First-principles data

When SnSiO₄ in Cmmm (+3% (010) biaxial strain) is calculated with HSE06, the calculated band gap is 3.3 eV.

We ran PBEsol on Na2SnF6 in P-31m and found that its lowest optical phonon at the zone centre (negative if imaginary) is 66.23 cm⁻¹, its mean electronic relative permittivity is 2.038, its long-wavelength refractive index (mean over directions) is 1.428 and its birefringence (extraordinary less ordinary index) is 0.004.

We ran HSE06 on V6RhNi in Pm-3 and found that its energy of formation is -0.3 eV/atom.

We ran PBEsol on Ti₂IrAg in P4/mmm (in the Sc₂IrAg lattice) and found that its lowest optical phonon at the zone centre (negative if imaginary) is -65.76 cm⁻¹.

When Mg₂LaTaSe₆ in R-3 is calculated with GAM, the lowest optical phonon at the zone centre (negative if imaginary) is -86.36 cm⁻¹.

We ran r2SCAN on NiAu2CuSn2 in Immm (at 8 GPa) and found that its longest distance from Au to its first shell of neighbours is 2.820 Å and its change in volume is -5.762 %.

When alpha-Ti (uniaxial strain ∥ [11-20]: +1%, transverse dimensions constant) is calculated with GFN1-xTB (tight binding), the energy relative to the unstrained cell is 2.288 meV/atom and the uniaxial stress, positive in tension is 2.352 GPa.

We ran r2SCAN on Nb₄W₃Al in Pmmm and found that its density of states within about 0.2 eV of the Fermi level is 0.510 states/eV per atom.